First-principles data

Formula & Symmetry & Theory & E_form [eV atom⁻¹] \\
\hline
Y6Sb3TeSe2 & C2/m, no. 12 & r2SCAN+rVV10 & -1.65 \\
C6H8BaO10S2 & P-1, no. 2 & r2SCAN+rVV10 & -1.04 \\
HgCdAt4 & P-4m2, no. 115 & r2SCAN+rVV10 & -0.35 \\
Sr2Au7Sb & P-4m2, no. 115 & DFT-r2SCAN & -0.51 \\
La5Cu4Zn & P4/mmm, no. 123 & DFT-r2SCAN & -0.15 \\
TlBaTaS4 & Pnma, no. 62 & r2SCAN+rVV10 & -1.44 \\
Hf2V2C3 & C2/m & DFT-r2SCAN & -0.84 \\
MgNiP2O7 & P2_1/c, no. 14 & r2SCAN+U & -2.48 \\
SrLaZn10 & Pmmm, no. 47 & DFT-r2SCAN & -0.29 \\
CaNiAg & Imma, no. 74 & DFT-r2SCAN & -0.11 \\
Rb2Cr4O13 & P21/c & DFT-r2SCAN & -1.88 \\
HfCu3Si2 & C2/m, no. 12 & DFT-r2SCAN & -0.33 \\
SrAg4 & I4/mmm, no. 139 & DFT-r2SCAN & -0.13 \\
Ti3Ir2Si3 & Cmcm, no. 63 & DFT-r2SCAN & -0.92 \\
C18H28N4O8 & P-1 & r2SCAN+rVV10 & -0.42 \\
Hf3CuAu2Zn3 & P-62m, no. 189 & DFT-r2SCAN & -0.39 \\